Simulation summary

1. Ba6Zn5Ga (Cmmm): r2SCAN free-carrier plasma frequency 3.60 eV, r.m.s. Fermi speed 5.10 ×10⁵ m/s, ρλ 20.2 ×10⁻¹⁶ Ω m², ħω_p,min 3.21 eV, maximum plasma frequency 3.88 eV, ρλ product along the best axis 17.5 ×10⁻¹⁶ Ω m²
2. Nb$_2$Ti$_5$ (C2/c, No. 15): r2SCAN free-carrier plasma frequency 2.72 eV, r.m.s. Fermi speed 2.29 ×10⁵ m/s, ρλ 16.8 ×10⁻¹⁶ Ω m², ħω_p,min 2.61 eV, maximum plasma frequency 2.80 eV, ρλ product along the best axis 15.7 ×10⁻¹⁶ Ω m²
3. CoIn$_2$IrLa$_6$ (I4/mmm, No. 139): r2SCAN real part of the dielectric constant at a wavelength of 633 nm -1.5, absorptive part ε$_2$ of the complex permittivity for 633 nm light 18
4. BBiPd$_4$ (C2/c, No. 15): r2SCAN ρλ product along the least favorable axis 22.6 ×10⁻¹⁶ Ω m²
5. C$_6$H$_6$CdN$_4$O$_4$ (P-1, No. 2): r2SCAN+rVV10 incompressibility 19 GPa
6. HfO$_6$Ti$_2$ (C2/m, No. 12): r2SCAN+SOC valence-band spin splitting 0.00 meV, k-linear spin-splitting coefficient of the valence band 0.00 eV Å, energy separation of the spin-split conduction bands 0.00 meV, spin-splitting strength α in the conduction band 0.00 eV Å
7. C$_{13}$H$_9$FN$_2$O$_4$ (P2$_1$, No. 4): r2SCAN+rVV10 electric field gradient V$_{zz}$ at F 28.2 ×10²¹ V/m², fluorine electric field gradient (EFG) asymmetry parameter 0.05
8. Zr5Si2P2 (Cmce): r2SCAN free-carrier plasma frequency 2.19 eV, r.m.s. Fermi speed 3.49 ×10⁵ m/s, ρλ 37.8 ×10⁻¹⁶ Ω m², ħω_p,min 1.81 eV, maximum plasma frequency 2.49 eV, ρλ product along the best axis 30.9 ×10⁻¹⁶ Ω m²
9. AgInMgSe$_3$ (Cm, No. 8): r2SCAN+rVV10 modulus of rigidity (G) 13.3 GPa, tensile modulus 36.8 GPa, transverse contraction ratio 0.38, D$_{calc}$ 4.94 g cm⁻³, bulk modulus B 51.9 GPa, universal elastic anisotropy (A$_U$) 1.4
10. Ca3YPd8 (R3m): r2SCAN electric field gradient V$_{zz}$ at Y 0.02 ×10²¹ V/m²
11. Al$_2$MgO$_6$Sn (R3, No. 146): r2SCAN single-crystal elastic constant C15 -1.3 GPa
12. C$_{12}$H$_{11}$Br$_2$NO$_2$ (P-1, No. 2): r2SCAN+rVV10 electric field gradient V$_{zz}$ at N -8.95 ×10²¹ V/m², nitrogen electric field gradient (EFG) asymmetry parameter 0.14, absolute value of eQV_zz/h at the nitrogen nucleus 4.42 MHz, highest pure quadrupole resonance frequency of nitrogen 3.47 MHz